Compound  System  Theory  Remark  CBM depth below vacuum [eV]
SSeSn  two-dimensional crystal, ε_biax = +3% in plane  RPBE+D3+SOC  doubtful  5.31